Calculated properties

At the r2SCAN+rVV10 level, free-standing monolayer h-BN with a 21.8° tilt boundary of pentagons and heptagons, with N-N bonds (in a periodic sheet of 96 atoms) (remark: the cell has a second, opposite boundary) shows a highest filled level relative to the vacuum (upper face) of -5.38 eV and a lowest empty level relative to the vacuum (upper face) of -2.06 eV.
At the HSE06+rVV10 on r2SCAN+rVV10 geometries level, W (single atom) / free-standing pristine 1L GaSe (as-landed position, N$_{sheet}$ = 64 with PBC) shows an E$_{HOMO}$ vs. vacuum level on the side with the atom of -4.90 eV and a LUMO energy referenced to vacuum at the atom-bearing face of -3.52 eV.
According to HSE06+rVV10 on r2SCAN+rVV10 geometries, single Ta atom on freestanding pristine monolayer MoSe$_2$ in the 1H phase (as-landed position, N$_{sheet}$ = 81 with PBC) has an E$_{HOMO}$ vs. vacuum level on the side with the atom of -4.69 eV and a LUMO energy referenced to vacuum at the atom-bearing face of -3.74 eV.
At the r2SCAN+rVV10 level, single Au atom on freestanding monolayer 1H-MoS$_2$ with one Mo and three adjacent S atoms removed from the upper face (at its adsorption site for approach from above, sheet supercell of 77 atoms) shows an E$_{HOMO}$ vs. vacuum level on the side with the atom of -5.71 eV and a LUMO energy referenced to vacuum at the atom-bearing face of -5.25 eV.
At the r2SCAN+rVV10 level, one Ti adatom on free-standing monolayer 1H-MoS$_2$ with one Mo replaced by Re (as-landed position, N$_{sheet}$ = 81 with PBC) shows an E$_{HOMO}$ vs. vacuum level on the side with the atom of -4.74 eV and a LUMO energy referenced to vacuum at the atom-bearing face of -4.16 eV.
At the HSE06+rVV10 on r2SCAN+rVV10 geometries level, Hf (single atom) / free-standing pristine 1L GaS (as-landed position, N$_{sheet}$ = 64 with PBC) shows an E$_{HOMO}$ vs. vacuum level on the side with the atom of -4.16 eV and a LUMO energy referenced to vacuum at the atom-bearing face of -3.51 eV.
At the HSE06+rVV10 on r2SCAN+rVV10 geometries level, Zr adatom on free-standing single-layer 1H-MoS$_2$ containing three empty S columns about one ring (as-landed position, N$_{sheet}$ = 75 with PBC) shows an E$_{HOMO}$ vs. vacuum level on the side with the atom of -5.67 eV and a LUMO energy referenced to vacuum at the atom-bearing face of -4.76 eV.
At the HSE06+rVV10 on r2SCAN+rVV10 geometries level, one V atom on free-standing monolayer 1T-HfS2 with two S vacancies, one in each face and as close as they can be (where it lands, in a periodic sheet of 46 atoms) (remark: the spin state depends on the k-mesh) shows an E$_{HOMO}$ vs. vacuum level on the side with the atom of -4.96 eV and a LUMO energy referenced to vacuum at the atom-bearing face of -4.64 eV.
At the r2SCAN+rVV10 level, single In atom on freestanding 1H-phase WSe$_2$ monolayer with two Se vacancies on opposite faces at nearest sites (as-landed position, N$_{sheet}$ = 79 with PBC) shows an E$_{HOMO}$ vs. vacuum level on the side with the atom of -4.60 eV and a LUMO energy referenced to vacuum at the atom-bearing face of -4.18 eV.
According to r2SCAN+rVV10, Au adatom on a free-standing 1H-WSe$_2$ monolayer containing a single top-layer Se vacancy (at its adsorption site for approach from above, sheet supercell of 80 atoms) has an E$_{HOMO}$ vs. vacuum level on the side with the atom of -4.36 eV and a LUMO energy referenced to vacuum at the atom-bearing face of -4.03 eV.
At the r2SCAN+rVV10 level, single In atom on defective monolayer h-BN (free-standing, 4-atom vacancy: one B and its three first neighbours) (as-landed position, N$_{sheet}$ = 68 with PBC) shows an E$_{HOMO}$ vs. vacuum level on the side with the atom of -3.42 eV and a LUMO energy referenced to vacuum at the atom-bearing face of -2.59 eV.
According to HSE06+rVV10 on r2SCAN+rVV10 geometries, one Sb atom on free-standing monolayer 1H-MoSe2 with two Se vacancies, one in each face and as close as they can be (where it lands, in a periodic sheet of 79 atoms) has an E$_{HOMO}$ vs. vacuum level on the side with the atom of -5.66 eV and a LUMO energy referenced to vacuum at the atom-bearing face of -5.05 eV.